DFT results

Task: estimate the r2SCAN+rVV10 result for the Na3Cd11 (013) surface in Immm, no. 71 (remark: perhaps lowered by a distortion).
Answer: surface energy 0.59 J/m2

Task: estimate the r2SCAN result for the Cu3AsSe2S2 (120) surface in Pmn2_1, no. 31.
Answer: surface energy 0.24 J/m2

Task: estimate the r2SCAN result for the TiW3 (015) surface in Immm, no. 71.
Answer: surface energy 3.42 J/m2

Task: estimate the r2SCAN result for the SrBi3 (110) surface in Pm-3m, no. 221 (remark: perhaps lowered by a distortion).
Answer: surface energy 0.43 J/m2

Task: estimate the r2SCAN+rVV10 result for the (11-23) surface of Zn4SeS3 in R3m.
Answer: surface energy 0.81 J/m2

Task: estimate the r2SCAN+rVV10 result for the Sr3(BO3)P (10-12) surface in P6_3/mmc, no. 194.
Answer: surface energy 1.01 J/m2

Q: What does r2SCAN give for the (01-11) surface of CaBeO2 in P3121?
A: The surface energy is 1.42 J/m2.

Task: estimate the r2SCAN result for the ZnSc2S4 thiospinel (210) surface.
Answer: surface energy 0.83 J/m2

Task: estimate the r2SCAN result for the (116) surface of HoFe2B2 in I4/mmm.
Answer: surface energy 2.29 J/m2

Task: estimate the r2SCAN result for the (100) surface of Mn2CuAl3 in Cmmm.
Answer: surface energy 1.67 J/m2

Q: What does r2SCAN give for the TiGeSi (151) surface in Cmcm, no. 63?
A: The surface energy is 1.40 J/m2.

Q: What does r2SCAN+U give for the CaLaCrTiO6 (111) surface in Pc, no. 7?
A: The surface energy is 1.43 J/m2.

Q: What does r2SCAN give for the MgSc2O4 (001) surface in Cmce, no. 64 (remark: perhaps lowered by a distortion)?
A: The surface energy is 0.90 J/m2.

Q: What does r2SCAN+rVV10 give for the ordered InSb0.25As0.75 (100) surface in P-43m, no. 215?
A: The surface energy is 0.78 J/m2.

Task: estimate the r2SCAN result for the MgBeSn2P4 (102) surface in I-4, no. 82.
Answer: surface energy 0.89 J/m2

Q: What does r2SCAN give for the Cu3Au-type VPt3 (111) surface?
A: The surface energy is 1.93 J/m2.